Calculated properties

With a mean-field microkinetic model on RPBE//rev-vdW-DF2 (worse than guessing on published processes), we obtain for thermal ALD of Ni on Ni(111) from Ni(tmeda)Cl2, then CH3CH(CH3)OH (doses: 10 Pa for 2 s then 100 Pa for 10 s, with 5 s purges, tmeda: tetramethylethylenediamine) (remark: this model missed its lab check; the model has no sink for the precursor's carbon, so any that stays limits growth; the precursor may be bound too weakly, as this method favours another spin; unlimited, CVD-like growth from an endless supply of gas, with solid C favoured) a net Ni growth per cycle (400 °C) of 1.3 atoms/nm².